Q: What does HSE give for the fluorine-on-oxygen substitutional defect in amorphous indium-gallium-zinc oxide (In:Ga:Zn molar ratio of 1:3:2) (at an O site originally bonded to Ga at 1.86 Å, Ga at 1.89 Å, In at 2.19 Å, Fermi level at the conduction band minimum, against ½F2 and ½O2) (remark: a learned potential made the glass; not checked against measurements; one site in one model)?
A: The formation energy (charge +1) is -0.26 eV.

Q: What does LAK on r²SCAN geometries give for an O atom (bonded to 2 In and 1 Ga; 3.10 Å from the defect) at an O vacancy holding one H (charge -1; as H on metal; the missing O was bonded to 3 In and 1 Zn; nearest metals Zn at 2.1 Å, In at 2.3 Å, In at 2.5 Å, In at 2.5 Å and In at 2.8 Å) in a-InGaZnO4 at a low density of 5.53 g/cm³ (remark: such values missed their lab check; a learned potential made the glass; it may ionize in a larger cell; metals trap two of the electrons, and in HSE06 such forms are almost never as stable as charge +1)?
A: The quadrupole coupling C_Q of ¹⁷O is 4.76 MHz.

Q: What does PBEsol ΔSCF on r²SCAN+rVV10 geometries give for an F atom (bonded to Si of the surface; F-surface Si 1.65 Å) of reacted SF6 (split into F4S (with no bond to the surface) and 2 × F (on Si)) on Si0.5Ge0.5(100) with all dimers as OH–Si–Ge–H, alternating in orientation along the row (coverage 0.82 per nm²) (remark: not checked against measurements; one random arrangement of the alloy; other products may be lower)?
A: The core-level F 1s binding-energy shift (relative to F bonded to S in gaseous SF6) is -4.70 eV.

Task: estimate the r²SCAN result for an O atom (bonded to 3 Ga at 1.83 to 1.92 Å) (the 2nd highest in coupling of 3 such) in gallium zinc oxide (amorphous, 5 Ga per 1 Zn) (defect-free, quenched sample 6) (remark: such values missed their lab check; a learned potential made the glass).
Answer: quadrupole coupling C_Q of ¹⁷O 5.40 MHz and field-gradient asymmetry η 0.03

Task: estimate the r²SCAN+rVV10 result for 4H-SiC(000-1), with one H on each top C atom, after replacing 1.0 H per nm² by Cl (0.98 nm² cell) (remark: from a provisional projection; on the hexagonally stacked one of this polytype's two terraces).
Answer: mean ICOHP of the intact back bonds to Si before the modification (surface C bonded to 1 Cl of the added atoms) -7.27 eV and mean ICOHP of the intact back bonds to Si after the modification (surface C bonded to 1 Cl of the added atoms) -7.13 eV

Task: estimate the r²SCAN ΔSCF on r²SCAN+rVV10 geometries result for a C atom (in a molecule with no bond to the surface; bonded to H, 2 C and Ru; one of 8 alike) of intact adsorbed Ru(EtCp)2 on (0001) face of beta-Si3N4 bearing 6.0 NH2 and 6.0 NH species per square nanometre (coverage 0.67 per nm²) (remark: its lab check passed, but had no case like this).
Answer: core-level C 1s binding energy (from the vacuum level of the adsorbate-free surface, calibrated to one measured line) 289.02 eV

Task: estimate the GGA-PBEsol result for the band of the rock of CH3 bonded to N (the higher in wavenumber of 2 such; one mode per cell) at the reacting site after the step SiMe3(NMe2) → SiMe3* + NMe2* on pristine InAs(110) (1.6 nm² cell) (remark: not checked against measurements; the product may have lower forms).
Answer: infrared intensity (per cell, field normal to the surface) 0.0 km/mol

Task: estimate the TASK on r²SCAN geometries result for InGaZnO4 (R3m) with Re on 11.1% of the Ga sites (1.4×10²¹ cm⁻³) (crystal with Ga and Zn in separate layers, periodic array of neutral dopants, at the undoped r2SCAN lattice, site symmetry m, no spin-orbit coupling) (remark: not checked against measurements; another form is close in energy, and other methods may prefer it; one dopant per cell can't show mixed charge states).
Answer: number of free carriers per dopant in the host's bands 0.00

Q: What does r²SCAN give for Al at the Y position in cubic yttrium sesquioxide (on the Y site with 6 O neighbours at a mean 2.28 Å, net spin 1 μB at charge +1 and 0 μB at charge 0)?
A: The mass-weighted displacement ΔQ between the charge states (+1/0) is 2.07 amu^½ Å and the largest displacement of an atom between the charge states (+1/0) is 0.14 Å.

Q: What does r²SCAN molecular dynamics give for the recoil ejection of Cl from the surface of HCl-modified (0.7 nm⁻²) reconstructed a-SiO2 surface with free OH (kick along the outward normal to the Cl atom, which has 1 Cl-Si bond to the surface and lies 0.33 Å below the highest atom, 1.45 nm² cell at 0 K, one trajectory after a recoil of 6.906 eV) (remark: a learned potential made the glass)?
A: The kinetic energy of the Cl along the normal (at 104.74 fs) is 0.69 eV.

Q: What does HSE give for Pd at the Zr position in m-zirconium(IV) oxide (charge +1, spin 1/2, about C1 symmetry, nucleus: O with 1 Pd at 1.97 Å and 3 Zr at 2.18 to 2.32 Å, 3.97 Å from the atom with the most spin) (remark: a lower, rearranged state exists)?
A: The isotropic ¹⁷O hyperfine coupling a is 4.37 MHz, the axial ¹⁷O hyperfine coupling b (A∥ = a + 2b) is 2.92 MHz, the quadrupole coupling eQVzz/h of ¹⁷O is -7.28 MHz, the field-gradient asymmetry η is 0.12, the net spin on the atom (in its Voronoi cell) is -0.010 electrons and the net s spin on the atom (in its PAW sphere) is -0.001 electrons.

Q: What does r²SCAN-D4/SMD//B3LYP-D4 with no outer waters give for the aqueous conversion of [VO2(C2H5NO2)2(H2O)]⁺ (trigonal bipyramidal, singlet, ligand bound by 2 carboxyl O, protonated at amine N ×2) to [VO2(C2H5NO2)2]⁺ (tetrahedral, singlet, ligand bound by 2 carboxyl O, protonated at amine N ×2) (balanced by liquid water; ligand, in any protonation state: glycinate) (remark: not checked against measurements)?
A: The standard Gibbs energy change at 25 °C is -1.4 kJ/mol.